Simulation summary

compound  system  theory  remark  thermodynamic energy threshold E_thr at 0 K [eV]
gas-phase DEA reaction InH3 + e⁻ → InH2⁻ + H  -  B2GP-PLYP-D3(BJ)//ωB97X-D3(BJ)  not checked against measurements  1.63
electron-impact ion-pair formation of Ag⁺ and H⁻ from gas-phase AgH  -  r²SCAN-D4//ωB97X-D3(BJ)  not checked against measurements  9.45
gas-phase dissociative ionization e⁻ + EtC≡CEt → CH3CH2CCCH2⁺ + CH3 + 2 e⁻  parent molecule: 3-hexyne  ωB97M-V//ωB97X-D3(BJ)  -  10.95
gas-phase ion-pair formation e⁻ + n-C3F7OCF=CF2 → CF2OCFCF2⁺ + C2F5⁻ + e⁻  parent molecule: perfluoro(propyl vinyl ether)  r²SCAN-D4//ωB97X-D3(BJ)  not checked against measurements  9.85
dipolar dissociation (DD) channel e⁻ + YCl2Br → Br⁻ + [YCl2]⁺ + e⁻ (gas phase)  -  ωB97M-V//ωB97X-D3(BJ)  not checked against measurements  7.94
gas-phase dissociative electron attachment e⁻ + Sn(acac) → Sn + acac⁻  acac: acetylacetonato  r²SCAN-D4//ωB97X-D3(BJ)  not checked against measurements; an atom's spin-orbit lowering may be too small  0.91
gas-phase DEA reaction ReF4 + e⁻ → ReF3⁻ + F  -  r²SCAN-D4//ωB97X-D3(BJ)  not checked against measurements  3.13
gas-phase electron-impact dissociative ionization NiCl(OH) + e⁻ → Cl⁺ + Ni(OH) + 2e⁻  -  B2GP-PLYP-D3(BJ)//ωB97X-D3(BJ)  not checked against measurements; spin-contaminated; an electronic state is unsure  17.40